{"formula": "Re2MoS5Se", "case": "two-dimensional crystal", "xc": "HSE06@PBE", "remark": "doubtful", "ionisation energy [eV]": 5.08}
{"formula": "titanium orthosilicate (TiSiO4)", "sg": "Cmmm", "xc": "LDA (VWN)", "electron band mass [m_e]": 0.82}